Computed values

## Zr2Mg2SrO7 (Imm2)
GGA-PBEsol results
transverse elastic wave velocity in the polycrystal: 3.893 km/s
Debye temperature derived from elastic moduli: 556.4 K

## ordered Ti0.5Hf0.5B (Amm2)
HSE06 results
transverse elastic wave velocity in the polycrystal: 4.690 km/s
Debye temperature derived from elastic moduli: 675.1 K

## Na4AlInI6 (C2/m)
PET-OMat-S (machine-learned potential) results
transverse elastic wave velocity in the polycrystal: 1.377 km/s
Debye temperature derived from elastic moduli: 137.2 K

## CaSr3S2O2 (P4/mmm)
GGA-PBEsol results
transverse elastic wave velocity in the polycrystal: 3.382 km/s
Debye temperature derived from elastic moduli: 400.6 K

## Li2CdSnTe3Se (Cm)
MACE-MPA-0 (machine-learned potential) results
transverse elastic wave velocity in the polycrystal: 1.510 km/s
Debye temperature derived from elastic moduli: 158.8 K

## Sc3HfZr2P6 (C2/m)
MACE-MPA-0 (machine-learned potential) results
transverse elastic wave velocity in the polycrystal: 3.975 km/s
Debye temperature derived from elastic moduli: 496.7 K

## CdHgZn2S4 (Cm)
GGA-PBEsol results
transverse elastic wave velocity in the polycrystal: 2.073 km/s
Debye temperature derived from elastic moduli: 247.7 K

## Ti2HfBa3P6 (C2/m)
PET-MAD-S 1.6 (machine-learned potential) results
transverse elastic wave velocity in the polycrystal: 3.109 km/s
Debye temperature derived from elastic moduli: 358.1 K

## ZnCdMn2O4 (I-42m)
r²SCAN results
remark: not the ground state
transverse elastic wave velocity in the polycrystal: 2.067 km/s
Debye temperature derived from elastic moduli: 292.7 K

## Na3Sr3Zn3BiAs2 (Imm2)
PET-OMat-S (machine-learned potential) results
transverse elastic wave velocity in the polycrystal: 1.867 km/s
Debye temperature derived from elastic moduli: 205.7 K

## ReKCl6 (R-3)
GGA-PBEsol results
transverse elastic wave velocity in the polycrystal: 1.156 km/s
Debye temperature derived from elastic moduli: 131.0 K

## WNi2 (Immm)
HISS results
transverse elastic wave velocity in the polycrystal: 2.963 km/s
Debye temperature derived from elastic moduli: 433.1 K